DFT results

crystal; space group; method; speed of sound (shear waves, polycrystal) [km s⁻¹]; elastic-constant Debye temperature TD [K]
In3Al2P3As2; Cm; PET-MAD-S 1.6 (machine-learned potential); 2.796; 319.4
Mg3ZnSi4O12; C2; SevenNet-0 (machine-learned potential); 3.524; 485.2